First-principles data

When tetragonal Pt5Mg in P4/mmm, No. 123 is calculated with DFT-PBEsol, the elastic tensor component C33 is 304.5 GPa, the elastic tensor component C44 is 85.14 GPa, the Poisson's ratio (Voigt–Reuss–Hill average) is 0.353, the polycrystalline longitudinal elastic wave velocity vl is 4.209 km/s, the transverse acoustic velocity vT in polycrystalline form is 2.007 km/s and the elastic-constant Debye temperature TD is 271.9 K.
We ran PET-MAD-S 1.6 (machine-learned potential) on tetragonal Rb2NbSeBr4Cl in I4mm, No. 107 and found that its heat of formation is -1.6 eV per atom.
We ran DFT-r2SCAN on A15 V3Ir (+3.6% equibiaxial strain in (111)) and found that its lowest zone-center optical phonon frequency (negative if imaginary) is 127.2 1/cm.
When trigonal SrGeSeO6 in P312, No. 149 is calculated with r²SCAN+D3(BJ)-ATM, the εs is 10.